KRhSe2 (P-3m1) by PBEsol => bulk elastic modulus 58 GPa